Computed values

DFT (PBEsol) run on cubic AuGaSn [F-43m, No. 216] finished: formation energy per atom = -0.2 eV per atom
hybrid DFT (HSE06) run on inverse Heusler Co2NiGa finished: formation energy per atom = -0.3 eV per atom
DFT (r2SCAN) run on tetragonal Au4Al [I4/m, No. 87] finished: formation energy per atom = -0.2 eV per atom
WC run on tetragonal BaIrZn3 [I4mm, No. 107] finished: density of states within about 0.2 eV of the Fermi energy = 0.484 states/eV per atom
DFT (PBEsol) run on CaCdMgSi2 [I-4m2] finished: formation energy per atom = -0.3 eV per atom
BLYP run on tetragonal Mo2IrNiCu2Al2 [P-4m2, No. 115] (remark: doubtful: it includes the strain energy of another functional's geometry) finished: formation energy per atom = -0.1 eV per atom
DFT (r2SCAN) run on hexagonal Hf4InGeN2 [P-6m2, No. 187] finished: formation energy per atom = -1.2 eV per atom
PET-OMat-S (machine-learned potential) run on rhombohedral MnPtBr6 [R-3, No. 148] finished: formation energy per atom = -0.6 eV per atom
DFT (r2SCAN) run on tetragonal Au2CdGeTe4 [I-4, No. 82] finished: atomic volume = 32 Å^3/atom
hybrid DFT (HSE06) run on trigonal NiPSe [P3m1, No. 156], on the lattice of NiPTe finished: calculated Eg = 0.0 eV
DFT (r2SCAN) run on tetragonal BaInGa3 [I-4m2, No. 119], +3% biaxial strain in the (001) plane, other dimensions held finished: lowest zone-center optical phonon frequency (negative if imaginary) = 50.98 cm^-1
DFT (r2SCAN) run on orthorhombic Hf3Rh6Zn2Ga [Immm, No. 71], at 5 GPa (remark: without LO-TO splitting) finished: highest phonon wavenumber at q = 0 (without LO–TO splitting) = 216 cm^-1
HSE12s run on tetragonal ordered Zr0.2Ti0.8C [I4/m, No. 87], on the lattice of TaTi4C5 finished: calculated Eg = 0.0 eV
hybrid DFT (HSE06) run on trigonal BaMg2Sb2 [P-3m1, No. 164] finished: calculated Eg = 1.4 eV
PET-OMat-S (machine-learned potential) run on triclinic Ti2NiAl9 [P-1, No. 2] finished: Voigt–Reuss–Hill shear modulus = 46.02 GPa, E_Hill = 119.0 GPa, maximum zone-centre vibrational frequency of the computational cell = 390.9 cm^-1, Voigt-Reuss-Hill Poisson ratio ν_VRH = 0.293, longitudinal acoustic velocity (polycrystalline average) = 6.688 km s⁻¹, transverse wave speed cT in a polycrystalline solid = 3.618 km s⁻¹
RS-DDH run on HgGaBr4 [P-1] finished: calculated Eg = 4.0 eV